First-principles data

LDA gives lanthanum-site barium in LaIr2Zn2B (space group P4/mmm) (1 in 4) a density of states within about 0.4 eV of the Fermi energy of 0.304 states/eV per atom.

r²SCAN gives the neutral titanium vacancy in Ti2Si3 (space group P6_3/mmc) (40-atom cell) a density of states within about 0.4 eV of the Fermi energy of 0.491 states/eV per atom.